We ran r2SCAN+rVV10 shifted to the HSE06 gap on orthorhombic BaErCuTe2Se in Cmcm, no. 63 and found that its refractive index in the long-wavelength limit is 2.77, its high-frequency relative permittivity is 7.69, its real refractive index (589 nm) is 3.13, its double refraction at long wavelengths is 0.058, its 589 nm birefringence is 0.156 and its photon energy hν at the 1 per micron onset of direct absorption is 1.87 eV.
We ran r2SCAN+rVV10 shifted to the HSE06 gap on monoclinic Pr3OsI3 in P2_1/m, no. 11 and found that its refractive index in the long-wavelength limit is 4.52, its high-frequency relative permittivity is 20.5, its real refractive index (589 nm) is 3.16, its double refraction at long wavelengths is 2.416, its 589 nm birefringence is 1.015 and its photon energy hν at the 1 per micron onset of direct absorption is 0.45 eV.
We ran r2SCAN+rVV10 shifted to the HSE06 gap on C20H36Cl2CuN12O8 in P-1 and found that its refractive index in the long-wavelength limit is 1.66, its high-frequency relative permittivity is 2.77, its real refractive index (589 nm) is 1.69, its double refraction at long wavelengths is 0.217, its 589 nm birefringence is 0.239 and its Abbe number Vd is 38.
We ran r2SCAN+rVV10 shifted to the HSE06 gap on orthorhombic Cd(BrO3)2·2H2O in P2_12_12_1, no. 19 and found that its refractive index in the long-wavelength limit is 1.80, its high-frequency relative permittivity is 3.25, its real refractive index (589 nm) is 1.83, its double refraction at long wavelengths is 0.103, its 589 nm birefringence is 0.110 and its Abbe number Vd is 38.
Experimentally, BaSiO3 (P212121) has a refractive index of 1.67. We ran r2SCAN shifted to the HSE06 gap on triclinic BaSiO3 in P-1, no. 2 and found that its refractive index in the long-wavelength limit is 1.67, its high-frequency relative permittivity is 2.77, its real refractive index (589 nm) is 1.68, its double refraction at long wavelengths is 0.015, its 589 nm birefringence is 0.015 and its Abbe number Vd is 62.
We ran r2SCAN+U+rVV10 shifted to the HSE06 gap on ZnV2Cl6 in C2/m and found that its refractive index in the long-wavelength limit is 1.89, its high-frequency relative permittivity is 3.57, its real refractive index (589 nm) is 1.92, its double refraction at long wavelengths is 0.080, its 589 nm birefringence is 0.092 and its Abbe number Vd is 35.
We ran r2SCAN+U+rVV10 shifted to the HSE06 gap on KCaCrBr6 in P-31c and found that its refractive index in the long-wavelength limit is 1.83, its high-frequency relative permittivity is 3.35, its real refractive index (589 nm) is 1.90, its double refraction at long wavelengths is 0.020, its 589 nm birefringence is 0.023 and its Abbe number Vd is 16.
When wurtzite Ge0.5Si0.5 in P6_3mc, no. 186 is calculated with r2SCAN shifted to the HSE06 gap, the refractive index in the long-wavelength limit is 3.45, the high-frequency relative permittivity is 11.9, the real refractive index (589 nm) is 4.00, the double refraction at long wavelengths is 0.116, the 589 nm birefringence is 0.224 and the photon energy hν at the 1 per micron onset of direct absorption is 2.34 eV.
We ran r2SCAN shifted to the HSE06 gap on cubic CuFeCr4Se8 in F-43m, no. 216 and found that its refractive index in the long-wavelength limit is 3.69, its high-frequency relative permittivity is 13.6, its real refractive index (589 nm) is 2.06, its photon energy hν at the 1 per micron onset of direct absorption is 1.22 eV, its calculated optical absorption onset relative to Eg is 0.64 eV and its photon energy hν at the 10 per micron onset of direct absorption is 1.34 eV.
Experiment gives BaSi2B2O8 (Pnma) a refractive index of 1.656 (at 589 nm, greatest principal value). We ran r2SCAN shifted to the HSE06 gap on maleevite (BaSi2B2O8) and found that its refractive index in the long-wavelength limit is 1.63, its high-frequency relative permittivity is 2.67, its real refractive index (589 nm) is 1.64, its double refraction at long wavelengths is 0.001, its 589 nm birefringence is 0.001 and its Abbe number Vd is 84.
We ran r2SCAN shifted to the HSE06 gap on triclinic AuIn3O6 in P-1, no. 2 and found that its refractive index in the long-wavelength limit is 2.24, its high-frequency relative permittivity is 5.02, its real refractive index (589 nm) is 2.35, its double refraction at long wavelengths is 0.336, its 589 nm birefringence is 0.410 and its Abbe number Vd is 14.
We ran r2SCAN+rVV10 shifted to the HSE06 gap on sulvanite-type Cu3TaTe4 and found that its refractive index in the long-wavelength limit is 3.05, its high-frequency relative permittivity is 9.29, its real refractive index (589 nm) is 3.67, its photon energy hν at the 1 per micron onset of direct absorption is 2.28 eV, its calculated optical absorption onset relative to Eg is 0.55 eV and its photon energy hν at the 10 per micron onset of direct absorption is 2.52 eV.